Computed values

Q: What does r2SCAN give for C5Mo2Si3 [R3m] (+2% biaxial strain in the (0001) plane, other dimensions held)?
A: The lowest optical phonon at the zone centre (negative if imaginary) is 82.26 cm⁻¹.

Q: What does PBEsol give for HgMg2Te6Zn3 [P3m1]?
A: The computed band gap is 0.52 eV.

Q: What does r2SCAN give for LiIn3 [I4/mmm]?
A: The density is 6.344 g/cm³, the mean distance to the nearest neighbour is 3.162 Å, the lattice constant a is 4.471 Å, the lattice constant c is 9.202 Å and the mean distance from the Li site to its 12 nearest neighbours is 3.192 Å.

Q: What does PBEsol give for β-tellurium trioxide (remark: without LO-TO splitting)?
A: The top optical phonon is 797 cm⁻¹.

Task: estimate the EAM (force field) result for Au5Cu [P4/mmm] (remark: without LO-TO splitting).
Answer: top optical phonon 178 cm⁻¹

Task: estimate the SevenNet-0+D3(BJ) (machine-learned potential) result for ZrP2O6F2 [P-3m1] (+1% biaxial strain in the (0001) plane).
Answer: energy relative to the unstrained cell 1.497 meV/atom and mean in-plane stress, positive in tension 1.780 GPa

Task: estimate the HSE06 result for ordered Ba0.5Sr0.5Ga [P4/mmm].
Answer: density of states within about 0.2 eV of the Fermi level 0.473 states/eV per atom and mean Fermi velocity 7.037 10⁵ m/s

Q: What does r2SCAN+rVV10 give for CrNbO6Sr2 [C2/m] (+3% uniaxial strain along [010]) (remark: not the ground state)?
A: The largest spin moment on one atom is 2.485 μB.

Q: What does WC give for Ag2SrZn2 [I4/mmm]?
A: The computed band gap is 0.00 eV.

Task: estimate the optPBE-vdW result for KNaZnS2 [C2/c].
Answer: volume 25.0 Å³ per atom

Task: estimate the WC result for CrRbSTe [Cm] (remark: doubtful: it includes the strain energy of another functional's geometry).
Answer: energy of formation -0.75 eV per atom

Q: What does HSEsol+SOC give for ordered Ba0.5Ca0.5N6 [Pm]?
A: The highest zone-centre vibration of the computed cell is 2302 cm⁻¹.

Q: What does LDA (VWN) give for Cu4ScSn [F-43m]?
A: The density of states within about 0.4 eV of the Fermi level is 0.600 states/eV per atom.

Task: estimate the PBEsol result for InSY2 [R-3m] (on the lattice of Sc2InS) (remark: doubtful).
Answer: mean Fermi velocity 4.197 10⁵ m/s

Task: estimate the PBEsol result for CoPTi4 [I422] (remark: doubtful).
Answer: resistivity from phonons at 300 K (in the basal plane) 194.1 μΩ cm, resistivity from phonons at 300 K (along c) 158.6 μΩ cm, electron-phonon coupling constant λ 1.146 and electrons' mean free path at 300 K 0.888 nm

Q: What does PBEsol give for CoPd3Ni8 [C2/m]?
A: The bulk modulus is 220 GPa.

Q: What does PBEsol give for IrO6RuSr [P312]?
A: The lowest optical phonon at the zone centre (negative if imaginary) is 109.5 cm⁻¹.

Task: estimate the PET-OMat-S (machine-learned potential) result for rhombohedral lanthanum aluminate [R-3c] (-1.2% uniaxial strain along [1-100]).
Answer: energy relative to the unstrained cell 0.429 meV/atom and uniaxial stress, positive in tension -2.368 GPa

Q: What does PBEsol give for RhTi4Zr [P4/mmm]?
A: The bulk modulus is 131 GPa.

Task: estimate the r2SCAN result for La2PdIrIn4 [Amm2].
Answer: volume 23.6 Å³ per atom

Q: What does AM05 give for Ir2MoTa [Cmmm]?
A: The density of states within about 0.2 eV of the Fermi level is 0.756 states/eV per atom and the mean Fermi velocity is 5.309 10⁵ m/s.

Task: estimate the r2SCAN result for Pb3Sn2SeTe4 [R3m] (remark: doubtful).
Answer: mean electron mass 0.14 electron masses

Q: What does PBEsol give for Al2BiSbO8 [Immm]?
A: The volume is 10.7 Å³ per atom.

Task: estimate the HSE06 result for B20 nickel monosilicide (-1.2% uniaxial strain along [001]).
Answer: lowest optical phonon at the zone centre (negative if imaginary) 84.06 cm⁻¹